Task: estimate the SCAN+rVV10 result for an Au dopant on a Pd site (AuPd) in Ca2 Pd2 Sr1 [P4/mbm, no. 127] (1 in 12) (remark: doubtful: it includes the strain energy of another functional's geometry).
Answer: energy of substitution -0.63 eV

Task: estimate the HSE06 result for a F dopant on an O site (F_O) (next to 4 V) in O7 Si2 V2 [Fd-3m, no. 227] (1 in 28) (remark: doubtful: the run may have ended in a false, metastable or unconverged electronic or spin state).
Answer: energy of substitution 1.74 eV

Task: estimate the PET-OMat-S (machine-learned potential) result for a Hf dopant on an Al site (HfAl) in cubic aluminium antimonide (1 in 27).
Answer: energy of substitution 1.19 eV

Task: estimate the HSE06 result for Si substituting for As in Ag3AsSe4 [P-43m] (1 in 4) (remark: doubtful: it includes the strain energy of another functional's geometry).
Answer: energy of substitution -1.15 eV

Q: What does r2SCAN+rVV10 give for a P dopant on an O site (PO) in delafossite YCuO2 [R-3m, no. 166] (1 in 26)?
A: The energy of substitution is 6.13 eV.

Q: What does SevenNet-0 (machine-learned potential) give for an Ag dopant on a Mg site (AgMg) in As1 Mg2 P3 Sn2 [C2, no. 5] (1 in 12)?
A: The energy of substitution is 1.69 eV.

Task: estimate the PET-OMAD-S (machine-learned potential) result for a Nb dopant on a Si site (NbSi) in ThSi2-type yttrium disilicide [I41/amd, no. 141] (1 in 20).
Answer: energy of substitution 0.55 eV

Task: estimate the PET-OMat-S (machine-learned potential) result for In substituting for Sn in Pd7Sn [Fm-3m] (1 in 4).
Answer: energy of substitution 0.32 eV

Task: estimate the rMS-RPBEl result for a Bi dopant on a Sb site (BiSb) in double perovskite Ba2YSbO6 (1 in 4) (remark: doubtful: it includes the strain energy of another functional's geometry).
Answer: energy of substitution 2.90 eV

Task: estimate the OFR2 result for an O dopant on a N site (ON) (next to 1 N) in Ba1 N3 W1 [C2/m, no. 12] (1 in 18) (remark: doubtful: it includes the strain energy of another functional's geometry).
Answer: energy of substitution -0.87 eV

Q: What does HSE06 give for a Sc dopant on a Sn site (ScSn) in As4 Cd1 Ga2 Sn1 [I-42m, no. 121] (1 in 5) (remark: doubtful: it includes the strain energy of another functional's geometry)?
A: The energy of substitution is -0.69 eV.

Q: What does r2SCAN+rVV10 give for a Ni dopant on a Cu site (NiCu) (next to 1 Co, 1 Cu and 6 Sn) in Au2 Co1 Cu3 Sn6 [P3m1, no. 156] (1 in 9) (remark: doubtful: it includes the strain energy of another functional's geometry)?
A: The energy of substitution is -0.40 eV.